First-principles data

At the r2SCAN+rVV10 level, ZrCu3Si2 (C2/m) shows a ratio of the two largest principal plasma energies (smaller/larger) of 0.94, a planar-surface α_s of 45 %, a luminous transmittance in daylight (10 nm film) of 23 %, a −Re(ε)/Im(ε) at a wavelength of 633 nm of 0.00, an optical reflectance for 633 nm light of 49 % and a polarization-dependent reflectance difference (633 nm) of 3 points.
According to r2SCAN meta-GGA, BaCu4O4 (P4/nbm) has a ratio of the two largest principal plasma energies (smaller/larger) of 1, a planar-surface α_s of 79 %, a luminous transmittance in daylight (10 nm film) of 77 %, a −Re(ε)/Im(ε) at a wavelength of 633 nm of 0.00, an optical reflectance for 633 nm light of 21 % and a polarization-dependent reflectance difference (633 nm) of 6 points.
According to r2SCAN meta-GGA, Ti4Mn3Pt (Pmmm) has a ratio of the two largest principal plasma energies (smaller/larger) of 0.82, a planar-surface α_s of 42 %, a luminous transmittance in daylight (10 nm film) of 19 %, a −Re(ε)/Im(ε) at a wavelength of 633 nm of 0.00, an optical reflectance for 633 nm light of 55 % and a polarization-dependent reflectance difference (633 nm) of 3 points.
According to r2SCAN meta-GGA, Ta2Cu (I4/mmm) has a ratio of the two largest principal plasma energies (smaller/larger) of 0.99, a planar-surface α_s of 39 %, a luminous transmittance in daylight (200 nm film) of 0.00 %, a −Re(ε)/Im(ε) at a wavelength of 555 nm of 0.02, an optical reflectance for 555 nm light of 54 % and a polarization-dependent reflectance difference (555 nm) of 4 points.
According to r2SCAN meta-GGA, Y3Al (P6_3/mmc) has a ratio of the two largest principal plasma energies (smaller/larger) of 1, a planar-surface α_s of 45 %, a luminous transmittance in daylight (200 nm film) of 0.00 %, a −Re(ε)/Im(ε) at a wavelength of 555 nm of 0.08, an optical reflectance for 555 nm light of 51 % and a polarization-dependent reflectance difference (555 nm) of 1 points.
At the r2SCAN+rVV10 level, Hg4Te3S (P-4m2) (remark: only rough, in a semimetal) shows a ratio of the two largest principal plasma energies (smaller/larger) of 1.
At the r2SCAN meta-GGA level, La2N (R-3m) shows a ratio of the two largest principal plasma energies (smaller/larger) of 1, a planar-surface α_s of 48 %, a luminous transmittance in daylight (10 nm film) of 48 %, a −Re(ε)/Im(ε) at a wavelength of 633 nm of 0.42, an optical reflectance for 633 nm light of 58 % and a polarization-dependent reflectance difference (633 nm) of 3 points.
According to r2SCAN+rVV10, BiSb2Te3 (P-3m1) (remark: only rough, in a semimetal) has a ratio of the two largest principal plasma energies (smaller/larger) of 1.
At the r2SCAN meta-GGA level, SrY8Co4 (I4/m) shows a ratio of the two largest principal plasma energies (smaller/larger) of 1, a planar-surface α_s of 41 %, a luminous transmittance in daylight (10 nm film) of 24 %, a −Re(ε)/Im(ε) at a wavelength of 633 nm of 0.20, an optical reflectance for 633 nm light of 59 % and a polarization-dependent reflectance difference (633 nm) of 1 points.
At the r2SCAN meta-GGA level, Hf6CN2 (P-31m) shows a ratio of the two largest principal plasma energies (smaller/larger) of 0.97, a planar-surface α_s of 50 %, a luminous transmittance in daylight (10 nm film) of 36 %, a −Re(ε)/Im(ε) at a wavelength of 633 nm of 0.00, an optical reflectance for 633 nm light of 39 % and a polarization-dependent reflectance difference (633 nm) of 1 points.
According to r2SCAN meta-GGA, Mg5Zn6 (Cmmm) has a ratio of the two largest principal plasma energies (smaller/larger) of 0.99, a planar-surface α_s of 20 %, a luminous transmittance in daylight (10 nm film) of 10.8 %, a −Re(ε)/Im(ε) at a wavelength of 555 nm of 1.11, an optical reflectance for 555 nm light of 81 % and a polarization-dependent reflectance difference (555 nm) of 4 points.
At the r2SCAN meta-GGA level, Au2InTe3 (Cc) shows a ratio of the two largest principal plasma energies (smaller/larger) of 0.83, a planar-surface α_s of 64 %, a luminous transmittance in daylight (10 nm film) of 51 %, a −Re(ε)/Im(ε) at a wavelength of 633 nm of 0.00, an optical reflectance for 633 nm light of 32 % and a polarization-dependent reflectance difference (633 nm) of 5 points.
According to r2SCAN meta-GGA, CaCu2Ga2 (P4/nmm) has a ratio of the two largest principal plasma energies (smaller/larger) of 1, a planar-surface α_s of 25 %, a luminous transmittance in daylight (10 nm film) of 32 %, a −Re(ε)/Im(ε) at a wavelength of 633 nm of 1.08, an optical reflectance for 633 nm light of 75 % and a polarization-dependent reflectance difference (633 nm) of 2 points.
At the r2SCAN meta-GGA level, anti-CdI2-type Ta2C shows a ratio of the two largest principal plasma energies (smaller/larger) of 0.91, a planar-surface α_s of 46 %, a luminous transmittance in daylight (10 nm film) of 24 %, a −Re(ε)/Im(ε) at a wavelength of 633 nm of 0.00, an optical reflectance for 633 nm light of 50 % and a polarization-dependent reflectance difference (633 nm) of 2 points.
According to r2SCAN+rVV10, La2InSb4 (P-4m2) has a ratio of the two largest principal plasma energies (smaller/larger) of 1, a planar-surface α_s of 51 %, a luminous transmittance in daylight (200 nm film) of 0.00 %, a −Re(ε)/Im(ε) at a wavelength of 555 nm of 0.00, an optical reflectance for 555 nm light of 45 % and a polarization-dependent reflectance difference (555 nm) of 2 points.
According to r2SCAN+rVV10, Hg5TeS4 (P3m1) (remark: only rough, in a semimetal) has a ratio of the two largest principal plasma energies (smaller/larger) of 1.